MnP-type zirconium monotelluride; r2SCAN meta-GGA; density: 7.33 g/cm³; energy above competing phases: 25 meV/atom; cohesive energy: 4.99 eV/atom; states at Fermi level: 0.37 per eV per atom
Nb2WHTe6 [Cm, monoclinic]; r2SCAN meta-GGA; density: 7.48 g/cm³; cohesive energy: 4.08 eV/atom; states at Fermi level: 0.45 per eV per atom
CaZnNCl [Cmcm, orthorhombic]; r2SCAN meta-GGA; density: 3.13 g/cm³; energy above competing phases: -2 meV/atom; cohesive energy: 3.78 eV/atom
Na3TmHg2Pb2 [P4/mmm, tetragonal]; r2SCAN meta-GGA; density: 8.36 g/cm³; energy above competing phases: 18 meV/atom; states at Fermi level: 0.40 per eV per atom
YBi2O4I [P4/mmm]; r2SCAN+rVV10; density: 7.97 g/cm³; energy above competing phases: -68 meV/atom; cohesive energy: 4.94 eV/atom
AuOBr [P21/c, monoclinic]; r2SCAN+rVV10; density: 8.04 g/cm³; energy above competing phases: 34 meV/atom; cohesive energy: 2.85 eV/atom
Nb2N3 [P-4m2, tetragonal]; r2SCAN meta-GGA; density: 7.36 g/cm³; energy above competing phases: 26 meV/atom; cohesive energy: 6.56 eV/atom; states at Fermi level: 0.23 per eV per atom
calcium phosphide [Pnma, orthorhombic]; r2SCAN+rVV10; density: 2.43 g/cm³; energy above competing phases: -27 meV/atom; cohesive energy: 4.09 eV/atom; vs observed: Ca3P2 (tetragonal): density 2.51 g/cm³ (288 K)